Q: What does RPBE//r²SCAN+rVV10 give for the reaction Hf(NMe2)2* + 2 F* → Hf vacancy + HfF2(NMe2)2(g) at a top Hf atom (originally bonded to 5 F and 1 O) on amorphous HfO₂ (6.7 F nm⁻²) (1.19 nm² surface cell) (remark: not checked against measurements; one patch of a glass that a learned potential made; the surface is metastable, as it has a lower form)?
A: The energy cost of releasing the etch product from the surface into the gas phase is 1.40 eV.

Q: What does rev-vdW-DF2//r²SCAN+rVV10 give for the reaction AlCl2* + F* → Al vacancy + AlFCl2(g) at a top Al atom (originally bonded to 3 O and 3 F) on (0001) surface of fluorinated α-Al₂O₃, 15.3 F atoms/nm² (1.37 nm² surface cell) (remark: not checked against measurements; a state may be metastable)?
A: The energy cost of releasing the etch product from the surface into the gas phase is 2.11 eV.

Q: What does RPBE//r²SCAN+rVV10 give for the reaction GaCl3* → Ga vacancy + GaCl3(g) at a top Ga atom (originally bonded to 3 F and 2 O) on fluorinated β-Ga₂O₃(010) with 11.6×10¹⁴ F/cm² (1.37 nm² surface cell) (remark: not checked against measurements; a state may be metastable; the surface is metastable, as it has a lower form)?
A: The energy cost of releasing the etch product from the surface into the gas phase is 1.46 eV.

Task: estimate the r²SCAN+rVV10 result for the reaction Cu(CO)2* + 2 Cl* → Cu vacancy + CuCl2(CO)2(g) at a top Cu atom (originally bonded to 4 Cl) on CuCl2(001) (1.67 nm² cell) (remark: not checked against measurements; a lower magnetic state may exist; an electron also moves, which the equation doesn't show; its electronic state is in doubt).
Answer: energy cost of releasing the etch product from the surface into the gas phase 2.00 eV

Q: What does HSE06-D3(BJ)//r²SCAN+rVV10 give for the reaction Hf(acac)* + 3 F* → HfF3(acac)(g) at the added Hf atom (originally bonded to 6 F) on HfF4(100) with one added HfF4 unit (1.52 nm² cell) (remark: not checked against measurements)?
A: The energy cost of releasing the etch product from the surface into the gas phase is 2.52 eV.

Task: estimate the RPBE//r²SCAN+rVV10 result for the reaction Al(hfac)3* → Al vacancy + Al(hfac)3(g) at a top Al atom (originally bonded to 5 F) on (11-20) facet of α-AlF₃ (1.39 nm² surface cell) (remark: not checked against measurements; a state may be metastable).
Answer: energy cost of releasing the etch product from the surface into the gas phase -2.41 eV

Task: estimate the r²SCAN+rVV10 result for the reaction Zn(Me2amd)2* → Zn vacancy + Zn(Me2amd)2(g) (Me2amd = N,N'-dimethylacetamidinate) at a top Zn atom (originally bonded to 4 F and 1 O) on fluorinated wurtzite ZnO(10-10) with 11.9 F/nm² (1.34 nm² surface cell) (remark: not checked against measurements; the surface is metastable, as it has a lower form).
Answer: energy cost of releasing the etch product from the surface into the gas phase 3.72 eV

Task: estimate the r²SCAN+rVV10 result for the reaction ScCl3* → Sc vacancy + ScCl3(g) at a top Sc atom (originally bonded to 5 F) on ScF3(100) at its fivefold site (1.62 nm² cell) (remark: not checked against measurements; a state may be metastable; the vacancy's form may be peculiar to r2SCAN+rVV10).
Answer: energy cost of releasing the etch product from the surface into the gas phase 5.15 eV

Q: What does r²SCAN+rVV10 give for the reaction InCl3(N2H4)2* + 3 H* (on O) → In vacancy holding 3 H + InCl3(N2H4)2(g) at a top In atom (originally bonded to 5 O) on clean In₂O₃(111) slab with the bixbyite structure (1.78 nm² surface cell) (remark: not checked against measurements; a state may be metastable)?
A: The energy cost of releasing the etch product from the surface into the gas phase is 3.37 eV.

Task: estimate the RPBE//r²SCAN+rVV10 result for the reaction Zr(py)* + 4 F* → Zr vacancy + ZrF4(py)(g) (py = pyridine) at a top Zr atom (originally bonded to 6 F) on ZrF₄(-111) in the β phase (1.80 nm² surface cell) (remark: not checked against measurements; a state may be metastable).
Answer: energy cost of releasing the etch product from the surface into the gas phase 0.22 eV

Task: estimate the r²SCAN+rVV10 result for the reaction ZrH2* + 2 F* → Zr vacancy + ZrH2F2(g) at a top Zr atom (originally bonded to 6 F) on ZrF₄(100) in the β phase (1.54 nm² surface cell) (remark: not checked against measurements).
Answer: energy cost of releasing the etch product from the surface into the gas phase 3.52 eV

Task: estimate the r²SCAN+rVV10 result for the reaction Mg(CO)* + 2 Cl* → Mg vacancy + MgCl2(CO)(g) at a top Mg atom (originally bonded to 5 Cl) on (10-14) surface of MgCl₂ (1.56 nm² surface cell) (remark: not checked against measurements).
Answer: energy cost of releasing the etch product from the surface into the gas phase 3.34 eV

Q: What does r²SCAN+rVV10 give for the reaction Al(py)* + 3 F* → Al vacancy + AlF3(py)(g) (py = pyridine) at a top Al atom (originally bonded to 4 F and 2 O) on amorphous AlOF (in a rebuilt form of the surface, 1.39 nm² cell) (remark: not checked against measurements; a state may be metastable; one site of one small amorphous model)?
A: The energy cost of releasing the etch product from the surface into the gas phase is 5.06 eV.

Task: estimate the r²SCAN+rVV10 result for the reaction Sn(acac)2* + 2 F* → Sn vacancy + SnF2(acac)2(g) at a top Sn atom (originally bonded to 5 O and 1 F) on fluorine-terminated rutile SnO₂(110) at 9.3 F nm⁻² (1.29 nm² surface cell) (remark: not checked against measurements; a state may be metastable; sensitive to the slab's thickness).
Answer: energy cost of releasing the etch product from the surface into the gas phase 3.89 eV

Q: What does RPBE//r²SCAN+rVV10 give for the reaction La(CH3CN)* + 3 F* → La vacancy + LaF3(CH3CN)(g) at a top La atom (originally bonded to 9 F) on LaF3(0001) (1.33 nm² cell) (remark: not checked against measurements)?
A: The energy cost of releasing the etch product from the surface into the gas phase is 2.33 eV.

Task: estimate the rev-vdW-DF2//r²SCAN+rVV10 result for the reaction In(HCOO)* + 2 F* → In vacancy + InF2(HCOO)(g) at a top In atom (originally bonded to 6 F) on (01-12) surface of InF₃ (1.17 nm² surface cell) (remark: not checked against measurements).
Answer: energy cost of releasing the etch product from the surface into the gas phase 4.33 eV